## Pb3S2Se (space group Immm), (010) surface, 6.0 Å film
GGA-PBEsol results
E_vac − E_VBM: 4.40 eV

## ordered Sn₀.₂₅Si₀.₂₅Ge₀.₅ (space group No. 122), (110) surface plane, slab thickness 8.4 Å, H-passivated
RPBE results
electron affinity χ: 3.30 eV

## MnCoPtNi, (110) film, about 8 Å thick (on the ordered crystal's own axes)
GGA-PBEsol results
magnetization M: 1.58 Bohr magnetons per atom

## Ti₂NO (space group No. 166), neutral interstitial N, vs. pure elements, 28 atoms/cell
GGA-PBEsol results
E_f: 2.06 eV

## Na₂AgSb (space group No. 63), Ge at the Sb position, x_Ge = 25%
GGA-PBE results
unit-cell parameter a: 9.313 Å
cell length b: 7.793 Å
unit-cell edge length c: 5.761 Å
average distance from the dopant site to its 2 nearest neighbors: 2.595 Å
volume change per atom: -2.849 %

## cubic gallium antimonide, (110) surface plane, 12.8 Å slab
SCAN results
theoretical band gap Eg: 0.48 eV
measured: bulk GaSb (sphalerite, F-43m): band gap 0.68 eV (298 K)

## Si₃GeSn₂ (space group No. 44), (100) surface plane, slab thickness 6.2 Å, H-passivated
GGA-PBE results
E_surf with the bulk solid and H₂ molecules as reference states: 0.230 J/m^2

## Pd₂HgCoO₄ (space group No. 12), (100) surface plane, 17.7 Å slab
LDA results
average distance from each atom to its closest neighbor: 1.934 Å
film thickness (nucleus to nucleus): 16.90 Å
minimum atomic pair distance r_min: 1.813 Å

## CoNiSi₂ (space group No. 26), (010) surface plane, 11.7 Å slab
LDA results
work function Φ: 4.49 eV

## Be₃ZnSSe₃ (space group No. 160)
GGA-PBE results
CBM effective mass: 0.42 m0

## ordered Ge₀.₂₅Si₀.₇₅O₂ (space group No. 81), Al at the Si position (site 2 of 2), 1 out of 6
r²SCAN results
theoretical largest Eg near the Fermi energy: 5.425 eV
theoretical highest occupied to lowest unoccupied eigenvalue gap: 0.000 eV

## ordered Si₀.₅Sn₀.₂₅Ge₀.₂₅ (space group No. 115)
GGA-PBEsol results
Voigt–Reuss–Hill shear modulus: 45.37 GPa
isotropic Young's modulus in the Voigt–Reuss–Hill (VRH) scheme: 111.8 GPa
formation energy referenced to the F4̄3m phases of SiSn and SiGe: 34.15 meV per atom
Poisson's ratio (Voigt–Reuss–Hill average): 0.232
aggregate compressional wave velocity VP: 5.512 km s⁻¹
polycrystalline transverse sound velocity: 3.256 km s⁻¹